DFT results

sapphire (Al2O3), complex of a zirconium dopant on an aluminum site and a carbon dopant on an aluminum site (ZrAl–CAl), charge +2, C3 symmetry, local vibrational mode: the 2nd highest of 2, mostly of atoms other than the defect's C by RPBE at r2SCAN's lattice (remark: its lab check passed, but had no case like this) → harmonic vibrational wavenumber 1028 cm^-1
Q³ α-cristobalite SiO2(101) surface (4.9 SiOH nm⁻²), band of the O-H stretch of weakly hydrogen-bonded OH bonded to Si (one mode per cell) at the reacting site after the step O-MoCl4* + H2O → O-MoCl3(OH)* + HCl (earlier: MoCl5 binds at O-H and loses Cl as HCl), cell covering 1.6 square nanometres by rev-vdW-DF2 (remark: the product may have lower forms) → average length of the stretching bonds 0.985 Å
gaseous Mo(C2H4)(CO)2⁻, doublet, anion of: dicarbonyl(ethylene)molybdenum by ωB97M-V//ωB97X-D3(BJ) → quartet–doublet electronic energy gap (EQ − ED) 0.25 eV
O-vacancy defect in a-In-Ga-Zn-O of metal composition In:Ga:Zn = 1:3:2 (atomic), structure 1, 168 atoms per cell, EF = EC, μ = ½E(O2) by HSE06 (relaxed in HSE06) (remark: a learned potential made the glass; not checked against measurements; corrected for the glass's own relaxation) → formation energy at the most stable site in charge state +2 2.64 eV
amorphous TiO2 with 4.1 OH per nm², H2 adsorbed on a full inhibitor layer of bis(dimethylamino)dimethylsilane (bound by SiMe2(NMe2)2 + H* → SiC4H12N* + C2H7N; 2.0 per nm²), 1.46 nm² cell, gas at 10 Pa by transition-state theory on optB88-vdW//r2SCAN+rVV10 (remark: r2SCAN+rVV10 missed its lab check on layers' densities and losses; one patch of a glass that a learned potential made) → log10 θeq of the intact molecule at 250 °C, neglecting reactions -8.5
a-InGaZnO (In:Ga:Zn = 3:1:2) with one O atom replaced by N, at an O site with original In–O bond lengths of 2.07, 2.13 and 2.15 Å, EF at the CBM, referenced to ½N2 and ½O2 by HISS (remark: a learned potential made the glass; not checked against measurements, and a related check on crystals missed; a single hole may be bound too weakly; one site in one model) → defect formation energy, q = 0 4.67 eV
transition state of the gas-phase ligand exchange Ru(dmpd)2 + AlH3 → RuH(dmpd) + AlH2(dmpd), singlet path, step 1 of 2; dmpd: 2,4-dimethylpentadienyl by ωB97X-D3(BJ) → d(Al–C) for the bond formed by the reaction 2.11 Å, Mayer bond order (MBO) of the Al–C bond created during the reaction 0.67
bare Co(0001) surface, reaction [C4H9S]* + HfCl4 → Cl* + [C4H9S]HfCl3 at a full inhibitor layer of butanethiol (bound by BuSH → C4H9S* + ½ H2; 6.1 per nm²), less one molecule per cell,, cell footprint 1.47 nm² by optB88-vdW//r2SCAN+rVV10 (remark: not checked against measurements; the separated products may be too high) → net reaction energy with reactants and products at infinite separation 1.53 eV
HfF4(100), reaction HfH* + F* + H2(g) → HfH2* + HF(g) at a top Hf atom (originally bonded to 6 F), 1.52 nm² cell by HSE06-D3(BJ)//r2SCAN+rVV10 (remark: not checked against measurements) → reaction energy of ligand uptake 1.94 eV
a free-standing (001) film of 6 cation layers cut from tetragonal (P42/nmc) HfO2, indexed on a 3.6 × 3.6 × 5.2 Å cell, with 1 × (O replaced by 2 Cl) on each face per 25 Å² cell by r2SCAN on r2SCAN+rVV10 geometries (remark: not checked against measurements; the film left that phase as it relaxed, and what it became depends on the search) → surface excess energy per unit area, averaged over the top and bottom surfaces and referenced to the crystal and free HCl and H2O at 0 K 0.757 J m⁻², total energy referenced to the monoclinic (P21/c) bulk crystal and isolated HCl and H2O at T = 0 K 347.7 meV per cation, reaction energy relative to the bare film per O replaced by 2 Cl, consuming HCl and releasing H2O (negative if favorable) -1.156 eV, absolute vacuum-level difference between the two surfaces 1.11 eV
InGaZnO4 in P2/m, no. 10, complex of a gallium-site vacancy and an aluminum dopant on a gallium site (VGa–AlGa), Ga and Zn ordered in rows, charge -2, spin 1/2, about Cs symmetry, nucleus: In with 6 O at 2.15 to 2.23 Å, 4.4 Å from the atom with the most spin, mean of 2 alike by r2SCAN on HSE06 geometries → NQCC of ¹¹⁵In 151 MHz, ∫(ρ↑ − ρ↓) dV over the atom's Voronoi cell 0.000 electrons
Pca2₁ ZrO2 with Ga on 3.12% and Ta on 3.12% of the cation sites, 0 GPa, Zr30GaTaO64 quasirandom supercell, single configuration, single domain, 1-axis on the long axis, 3-axis on the polarization vector as defined from cubic fluorite by r2SCAN (remark: not checked against measurements) → piezoelectric stress coefficient e33 -1.64 C/m², piezoelectric stress coefficient e31 -2.43 C/m², piezoelectric stress coefficient e32 -2.09 C/m², piezoelectric stress coefficient e15 -0.38 C/m², piezoelectric stress coefficient e24 0.79 C/m²
reaction Rh(acac)3(g) + 24 H2O(g) → Rh(s) + 15 CO2(g) + 69/2 H2(g), acac: acetylacetonate by rev-vdW-DF2 (remark: this method missed its lab check, putting depositions too far uphill) → electronic reaction energy ΔEr 13.03 eV, reaction free energy at 200 °C with each gas at 1 bar -6.46 eV, reaction free energy at 300 °C with each gas at 1 bar -9.20 eV, reaction free energy at 400 °C with each gas at 1 bar -12.03 eV
the reaction MoOI2* → MoI2* + O* on Mo(110) by RPBE//rev-vdW-DF2 (remark: this method puts whole depositions too far uphill; a bond is so stretched that an adsorbate may be little more than its pieces) → ΔEr (each adsorbed species calculated separately) -0.61 eV
single Cu adatom on W(110)-(2×1)-O with 0.5 ML of O in threefold hollow sites by transition-state theory on r2SCAN+rVV10 (remark: this method missed its lab check on barriers) → adatom hop rate per path along the easy diffusion direction at 25 °C 670000 s⁻¹, adatom hop rate per path along the easy diffusion direction at 100 °C 1.4e+07 s⁻¹, adatom hop rate per path along the easy diffusion direction at 250 °C 4.3e+08 s⁻¹, adatom hop rate per path along the easy diffusion direction at 400 °C 2.9e+09 s⁻¹
Si(111):H with one H per top Si, etch step (*Si)SiF3 + H(g) → *Si• + SiHF3(g) (H• breaking the last Si-Si back bond), simulation cell with a 1.15 nm² cross-section parallel to the surface by HSE06-D3(BJ)//r2SCAN+rVV10 with a ωB97M-V cluster correction (remark: not checked against measurements) → reaction energy ΔE = E(separated products) − E(separated reactants) -0.99 eV, final-state energy before desorption, relative to the separated reactants -1.22 eV, desorption energy of the product molecule 0.23 eV
Al adatom on Al-terminated D023 Al3Zr(110), ideal bulk truncation, energetically most favorable termination by RPBE (remark: the same calculation in r2SCAN missed its lab check on pure metals' adatoms) → migration barrier along [-110] 0.76 eV, effective diffusion barrier along [-110], formation energy plus migration barrier, stoichiometric crystal at 300 °C 1.05 eV, hopping barrier across [-110] 1.12 eV, activation energy for diffusion perpendicular to [-110] (formation + migration), stoichiometric crystal at 300 °C 1.42 eV
an O vacancy in amorphous In-Ga-Zn oxide (In:Ga:Zn = 1:1:2) by DD-PBE0 (remark: a learned potential made the glass; not checked against measurements) → σEm,LR over samples, from the deepest site, q = +2 0.18 eV
the gas-phase dissociative ionization e⁻ + BMe(OMe)2 → B(OMe)2 + CH3⁺ + 2 e⁻ by PBE0-D3(BJ)//ωB97X-D3(BJ) (remark: not checked against measurements) → reaction threshold energy from thermochemistry at 0 K 14.36 eV
gaseous GaCl2(PH3)⁻, singlet, in loosely held pieces, anion of: dichloro(phosphine)gallium by ωB97X-D3(BJ) → zero-point energy 0.749 eV, minimum harmonic frequency ω_min 46 cm^-1, maximum harmonic wavenumber ν̃_max 2519 cm^-1
SiH3Cl on Si-terminated NbSi2(10-12) by rev-vdW-DF2 (remark: some starts fell apart, so it may be short-lived) → minimum Si(ads)-Si(surf) bond distance 2.63 Å, closest Si(ads)–Nb(surf) contact 2.70 Å, closest H(ads)–Nb(surf) contact 1.90 Å, longest Si–H bond in the adsorbed species 1.70 Å, Si–Cl bond length in the adsorbate 2.13 Å
aqueous-phase Si–F bond scission in Si(OH)3-F by water (aided by HF), associative pathway, 3 additional explicit waters, etchant concentration 1 mol/L by r2SCAN-D4/SMD//B3LYP-D4 (remark: this method missed its lab check; the change with temperature is unreliable) → log10(k_Eyring/s⁻¹) per bond at 80 °C with 1 mol/L etchant 1.2
wurtzite ZnO in P63mc, Mg migration by the interstitial mechanism, path: the lowest for long-range travel within one plane, charge +2 by PBEsol (remark: not checked against measurements) → migration barrier 0.84 eV
CCH2CH2C* → CCH2CHC* + H* on Ru(0001) by RPBE//rev-vdW-DF2 (remark: not checked against measurements) → ΔEr (each adsorbed species calculated separately) -0.03 eV
reaction RuF5* + AlCl2* → RuF4* + AlCl2F* on the Al-terminated RuAl(100) surface by harmonic transition-state theory on RPBE//rev-vdW-DF2 → base-10 logarithm of the per-site forward rate constant in s⁻¹ at 200 °C and unit coverages 5.6, base-10 logarithm of the per-site forward rate constant in s⁻¹ at 300 °C and unit coverages 6.9, base-10 logarithm of the per-site forward rate constant in s⁻¹ at 400 °C and unit coverages 7.8, log₁₀(k_−1/s⁻¹), reverse step, per site with θ = 1 for each reacting adsorbate, T = 300 °C -14.2
isolated neutral Ru–Pt atom pair, lowest potential curve found, separated-atom asymptote set to zero by scalar-relativistic r2SCAN (remark: not checked against measurements) → pair interaction energy at an interatomic distance of 0.9 Å 413.5 eV, pair interaction energy at an interatomic distance of 1 Å 248.5 eV
wurtzite GaN with Gd on 33.3% of the cation sites, (0001) film at -1% biaxial strain, one quasi-random Ga32Gd16N48 cell, single domain by LDA (remark: the same calculation in r2SCAN+rVV10 missed its lab check) → effective piezoelectric coefficient d33,f of a clamped film along the film normal 5.89 pm/V
Al2O3/Al0.25Ga0.75N(0001) interface, O atom (bonded to 3 Al at 1.77 to 1.81 Å; 5.4 Å into the amorphous Al2O3 from the interface at the Ga face (0001) of Al0.25Ga0.75N) in a stack by PBEsol ΔSCF on HSE06 geometries (remark: atoms' shifts narrowly missed their lab check; one small model of the interface; the glass has partly ordered) → O 1s core-level shift with respect to the mean binding energy in the a-Al2O3 interior 0.41 eV, O 1s binding-energy shift in the initial-state approximation, referenced to the mean line inside the amorphous Al2O3 layer 0.22 eV, ΔBE(O 1s) from final-state screening (vs. a-Al2O3 interior average) 0.19 eV
monoclinic Hf0.25Zr0.75O2, space group P21/c, doped with barium (6.25% of cation sites) and containing 3.12% compensating oxygen vacancies, fully relaxed, single Zr23Hf7Ba2O62 SQS by r2SCAN+rVV10 → mean Bader net atomic charge on barium 1.54 e, mean Bader net atomic charge on zirconium 2.67 e, mean Bader net atomic charge on hafnium 2.72 e, mean Bader net atomic charge on oxygen -1.35 e
O vacancy occupied by a single H atom in amorphous In-Ga-Zn-O (In:Ga:Zn = 2:1:2) by HISS (remark: a learned potential made the glass; not checked against measurements) → σ(ΔE) over sites per H for vacancy filling from H2(g), q_empty = 0, q_filled = +1, EF = E_CBM 0.29 eV, σ(ΔE) over sites per H for vacancy filling from H2(g), q_empty = +2, q_filled = +1, EF = E_CBM 0.60 eV
regular As-As bond near the Al2O3/As-terminated GaAs(001) interface, 1.0 Å into the GaAs from interface 1, the upper As-terminated (001) face of GaAs against Al2O3, total charge 0, reaction: As-As + H2O → As-OH + H-As by HISS + transition-state theory with a kT/h prefactor (remark: one path at one site in one model; an end point may not be fully relaxed; not checked against measurements) → common logarithm of the forward rate coefficient in s⁻¹, with zero-point correction, at 125 °C -11.7, common logarithm of the forward rate coefficient in s⁻¹, with zero-point correction, at 400 °C -1.4, base-10 logarithm of the reverse rate constant (s⁻¹) including zero-point energy at 125 °C 4.2, base-10 logarithm of the reverse rate constant (s⁻¹) including zero-point energy at 400 °C 8.0
indium zinc oxide (amorphous, 1 In per 3 Zn), Zn atom (bonded to 4 O; 2.98 Å from the defect) at interstitial H (charge -1; as a hydroxyl; nearest metals Zn at 2.0 Å, Zn at 2.2 Å, Zn at 2.6 Å, In at 2.6 Å and Zn at 2.7 Å) by LAK on r2SCAN geometries (remark: such values missed their lab check; a learned potential made the glass; it may ionize in a larger cell; metals trap two of the electrons, and in HSE06 such forms are almost never as stable as charge +1) → zinc-67 quadrupolar coupling C_Q 33.6 MHz